Q: What does PET-OMAD-S (machine-learned potential) give for CaZnIn2N2 (Imma)?
A: The volume is 16 Å³ per atom.

Task: estimate the r2SCAN result for a (100)-oriented surface of LaRuSn3 (I4mm, tetragonal) (4.7 Å thick).
Answer: work function 4.0 eV